First-principles data

Ta (space group Im$\bar{3}$m), Ca diffusing by the vacancy mechanism, on the Ta sublattice, in a pair with one Ta vacancy by DFT-r2SCAN (remark: not checked against measurements; may not be converged with the cell's size) -> solute-vacancy binding energy (positive if they attract) 1.07 eV
TaN (space group P$\bar{6}$m2), Bi diffusing by the vacancy mechanism, on the N sublattice, in a pair with one N vacancy by DFT-r2SCAN (remark: not checked against measurements; a structure wasn't relaxed in its final electronic state) -> solute-vacancy binding energy (positive if they attract) 0.57 eV